When a B atom occupying a C lattice site (next to 3 Hf and 3 Zr) in triclinic Zr₂Hf₂C₃ (space group P-1) (1 in 12) is calculated with MACE-MPA-0 (machine-learned potential), the energy of substitution is 1.03 eV.
When an Al atom occupying a Zn lattice site in monoclinic ZnCu₂SiSSe₃ (space group Cm) (1 in 4) is calculated with r²SCAN (remark: doubtful), the energy of substitution is 0.92 eV.
When a Li atom occupying an In lattice site (site 1 of 2) in super-Cmcm indium antimonide (1 in 12) is calculated with HSE, the energy of substitution is -0.36 eV.
When Sb substituting for Se in a sheet of Mg2SeI2 (1 in 7) is calculated with WC (remark: doubtful: it includes the strain energy of another functional's geometry), the energy of substitution is 3.15 eV.
When a Hf atom occupying a Sc lattice site (next to 10 Cu and 8 Ni) in orthorhombic Cu₅Ni₅Sc₂ (space group Pmmm) (1 in 4) is calculated with r²SCAN+SOC, the energy of substitution is 0.39 eV.
We ran HSE on an As atom occupying a P lattice site in triclinic Ag₂HPS₄ (space group P1) (1 in 4) (remark: doubtful: it includes the strain energy of another functional's geometry) and found that its energy of substitution is 0.94 eV.
We ran r²SCAN on a Ga atom occupying a Zn lattice site in monoclinic Bi₄ZnMgCa₂ (space group C2) (1 in 4) and found that its energy of substitution is 0.59 eV.
When a Pt atom occupying a Ni lattice site (next to 2 Co, 8 Fe and 2 Ni) in tetragonal Ni₃CoFe₄ (space group I4/mmm) (1 in 12) is calculated with r²SCAN, the energy of substitution is -0.41 eV.
When a Mn atom occupying a Ni lattice site (site 1 of 2) in hexagonal Ni₆MoHf (space group P-6m2) (1 in 18) is calculated with r²SCAN, the energy of substitution is 0.93 eV.
When Bi substituting for Te (site 2 of 3) in Zn4STe3 (space group P3m1) (1 in 12) is calculated with AM05 (remark: doubtful: it includes the strain energy of another functional's geometry), the energy of substitution is 1.86 eV.
We ran r²SCAN-L on Ta substituting for Cd in ilmenite CdSnO3 (space group R-3) (1 in 8) and found that its energy of substitution is -1.29 eV.
When a Ga atom occupying a C lattice site in orthorhombic CN (space group Pnnm) (1 in 32) is calculated with r²SCAN+D3(BJ)-ATM, the energy of substitution is 4.24 eV.
When a Ti atom occupying a Nb lattice site in cubic V₂Nb (space group Fd-3m) (1 in 8) is calculated with optB88-vdW (remark: doubtful: it includes the strain energy of another functional's geometry), the energy of substitution is 0.28 eV.
When a Ca atom occupying a Ba lattice site (20-fold site) in monoclinic Pt₃Ba (space group C2/m) (1 in 9) is calculated with HSE (remark: doubtful: it includes the strain energy of another functional's geometry), the energy of substitution is 0.08 eV.
We ran GGA-PBEsol on a Hf atom occupying a Sc lattice site in tetragonal Ni₂ScGe₂ (space group I4/mmm) (1 in 5) and found that its energy of substitution is 0.46 eV.
We ran r²SCAN+D3(BJ) on a Se atom occupying an O lattice site (site 1 of 3) in thortveitite-type calcium pyroarsenate (1 in 21) (remark: doubtful: the cell's symmetry or starting geometry may have kept it from a lower structure) and found that its energy of substitution is 3.87 eV.
When a Se atom occupying a S lattice site in tetragonal Ti₅S₄ (space group I4/m) (1 in 12) is calculated with vdW-DF-cx (remark: doubtful: it includes the strain energy of another functional's geometry), the energy of substitution is 0.77 eV.
We ran MACE-MPA-0 (machine-learned potential) on an In atom occupying an Ag lattice site in tetragonal Ag₂Pd₉Fe (space group P4/mmm) (1 in 4) and found that its energy of substitution is -1.70 eV.
When a Nb atom occupying a Hf lattice site (site 4 of 4) in monoclinic ordered Hf₀.₈₇₅Ti₀.₁₂₅C (space group C2/m) (1 in 14) is calculated with r²SCAN+SOC (remark: doubtful: it includes the strain energy of another functional's geometry), the energy of substitution is 0.57 eV.
We ran r²SCAN+rVV10 on a Bi atom occupying a Mo lattice site (site 3 of 3) in trigonal CrMo₇N₈ (space group P3m1) (1 in 14) and found that its energy of substitution is 5.99 eV.
We ran HSE on a Zn atom occupying a Pt lattice site in A15 PtNb₃ (1 in 8) and found that its energy of substitution is 1.48 eV.
When a vanadium atom occupying a Sn lattice site (site 2 of 2) in trigonal Sn₂NbHfS₈ (space group P3m1) (1 in 6) is calculated with PET-OMat-S (machine-learned potential) (remark: doubtful: it includes the strain energy of another functional's geometry), the energy of substitution is -0.91 eV.
When a Bi atom occupying a Pb lattice site (site 2 of 2) in monoclinic Pb₆Se₅ (space group C2/m) (1 in 18) is calculated with PET-OMat-S (machine-learned potential), the energy of substitution is 0.53 eV.
We ran LDA on Pt substituting for Co in V3Co (space group Pm-3n) (1 in 8) (remark: doubtful: it includes the strain energy of another functional's geometry) and found that its energy of substitution is -0.73 eV.
We ran GGA-PBEsol on a Zr atom occupying a Sc lattice site in cubic NiRhScY (space group F-43m) (1 in 8) and found that its energy of substitution is 0.30 eV.
We ran HSE on an In atom occupying a Ga lattice site (site 3 of 3) in orthorhombic Ga₄Pt₃IrLa₂ (space group C222) (1 in 12) and found that its energy of substitution is 1.01 eV.
When Hg substituting for Ag in AgC4N3 (space group Ima2) (1 in 4) is calculated with rVV10 (remark: doubtful), the energy of substitution is 1.16 eV.
We ran HSE on a Rh atom occupying a Ti lattice site (3-fold site) in ε-titanium monoxide (1 in 18) and found that its energy of substitution is 3.97 eV.
When a W atom occupying a Ta lattice site in rhombohedral Al₃CoTa₂ (space group R-3m) (1 in 8) is calculated with PET-MAD-S 1.6 (machine-learned potential), the energy of substitution is 0.47 eV.
When a Fe atom occupying an Ir lattice site (site 2 of 2) in hexagonal Ir₆CrTi (space group P-6m2) (1 in 18) is calculated with r²SCAN, the energy of substitution is 0.47 eV.
When Pt substituting for Cu in Sc4AgCu (space group P4/mmm) (1 in 4) is calculated with GAM (remark: doubtful: it includes the strain energy of another functional's geometry), the energy of substitution is -1.62 eV.
When a Bi atom occupying a Ti lattice site in trigonal titanium disilicide (TiSi₂) (space group P3₂12) (1 in 9) is calculated with r²SCAN, the energy of substitution is 5.51 eV.